DFT (r2SCAN) run on VIrAs (Pnma) finished: magnetic moment = 0.00 μ_B/atom
DFT (r2SCAN) run on Cu2FeGeTe4 (I-42m) finished: magnetic moment = 0.00 μ_B/atom
optB86b-vdW run on hexagonal GST-147 (P-3m1) finished: magnetic moment = 0.00 μ_B/atom
DFT (r2SCAN) run on LuMn3Rh4 (Im-3m) finished: magnetic moment = 1.69 μ_B/atom
r2SCAN+rVV10 run on BiIrSe (P-3m1) finished: magnetic moment = 0.00 μ_B/atom
DFT (r2SCAN) run on KBaTiNbO6 (R3m) finished: magnetic moment = 0.00 μ_B/atom
DFT-PBE run on Li4TeCl2 (I4_1/a) finished: magnetic moment = 0.00 μ_B/atom
HSEsol run on HfIBr2 (Amm2) finished: magnetic moment = 0.00 μ_B/atom
DFT (r2SCAN) run on SnGe2As2 (P-3m1) finished: magnetic moment = 0.00 μ_B/atom
hybrid DFT (HSE06) run on Hg2TeI2 (Cc) finished: magnetic moment = 0.00 μ_B/atom
DFT-PBE run on berlinite AlPO4 (P3221) finished: magnetic moment = 0.00 μ_B/atom
DFT (r2SCAN) run on Rb5NiO2 (Immm) finished: magnetic moment = 0.13 μ_B/atom
r2SCAN+rVV10 run on Li2TeBr6 (P-31m) finished: magnetic moment = 0.00 μ_B/atom
r2SCAN+rVV10 run on NiIr2Zn5 (Pbam) finished: magnetic moment = 0.00 μ_B/atom
r2SCAN+rVV10 run on FeGaS3 (Cm) finished: magnetic moment = 0.00 μ_B/atom
hybrid DFT (HSE06) run on BaBiO2Cl (Cmcm) finished: magnetic moment = 0.00 μ_B/atom
r2SCAN+rVV10 run on CsCuCd2Te3 (P222_1) finished: magnetic moment = 0.00 μ_B/atom
r2SCAN+rVV10 run on 1T-TiSeS finished: magnetic moment = 0.00 μ_B/atom
r2SCAN+rVV10 run on Cs2SiN2 (C2/m) finished: magnetic moment = 0.00 μ_B/atom
r2SCAN+U run on Li7Co3O10 (C2/m) finished: magnetic moment = 0.00 μ_B/atom
DFT (r2SCAN) run on CsSrCd4 (Imm2) finished: magnetic moment = 0.00 μ_B/atom
DFT (r2SCAN) run on NaCo2Se2 (I4/mmm) finished: magnetic moment = 0.00 μ_B/atom
r2SCAN+rVV10 run on NiSiS (Pca2_1) finished: magnetic moment = 0.00 μ_B/atom
DFT-PBE run on scandium monosulfide (ScS) (P6_3/mmc) finished: magnetic moment = 0.00 μ_B/atom